DFT results

hydroxylated wurtzite ZnO(0001), with 5.6 bridging OH per nm², surface Zn atom (bonded to 3 O, and to N of the adsorbate; 1.2 Å below the adsorbate-free surface's top heavy atom) beside intact adsorbed NH3, coverage 0.92 per nm² by r2SCAN ΔSCF on r2SCAN+rVV10 geometries (remark: the slab has an unscreened polarization field; the slab's own field lowers the top's lines by roughly 0.2 eV against the substrate's; its calibration, in a metal, may not carry over; a bond of the surface opens) -> Zn 2p3/2 core-level binding energy (CLBE, from the surface's pre-adsorption vacuum level, aligned to one measured peak) 1024.50 eV